{"formula": "OH-terminated α-cristobalite SiO2(101) with 4.9 OH nm⁻² as single silanols", "case": "reaction O-H* + Si(OEt)4 + H2O → O-Si(OEt)3* + EtOH + H2O (first ligand exchange), simulation cell of area 1.63 nm²", "xc": "HSE06-D3(BJ)//r2SCAN+rVV10", "remark": "not checked against measurements", "co-adsorption energy of both molecules before reaction (negative if bound) [eV]": -2.11, "reaction energy (from the separated reactants to the separated products) [eV]": -0.94, "reaction energy (from the separated reactants to the separated products, at the best site found) [eV]": -1.17, "reaction energy (from the separated reactants to the adsorbed products, before desorption) [eV]": -2.02, "desorption energy of both gaseous products [eV]": 1.08}
{"formula": "acid hydrolysis of the Si–Si bond in the silicon cluster model Si(SiH3)3-SiH3 by H3O⁺ in aqueous solution", "case": "3 additional explicit water molecules, 1 M etchant, dissociative pathway", "xc": "PBE0-D3(BJ)/SMD//B3LYP-D4", "remark": "this method missed its lab check; probably too high, as the hydronium must stay beside the bond", "Gibbs energy barrier at 25 °C (largest rise from the reactants or any minimum reached first) [kJ/mol]": 208.3, "log10 of the Eyring rate per bond in s⁻¹ (25 °C, 1 mol/L of etchant)": -23.7}
{"formula": "the reaction Rh(MeCp)(chd)* → Rh(cyclo[CH2CHCHCHCHCH])(MeCp)* + H* on Rh(211)", "case": "chd: 1,3-cyclohexadiene", "xc": "harmonic transition-state theory on rev-vdW-DF2", "remark": "this method missed its lab check on barriers; an adsorbate's ring lies on the surface, and has nearly left its metal; DFT didn't follow the whole path", "log10 of the forward rate constant in s⁻¹ (200 °C)": 12.0, "log10 of the forward rate constant in s⁻¹ (300 °C)": 12.2, "log10 of the forward rate constant in s⁻¹ (400 °C)": 12.3}
{"formula": "gaseous Sn((CH3)3CNH)Cl3", "xc": "ωB97X-D3(BJ)", "dipole moment [D]": 3.60}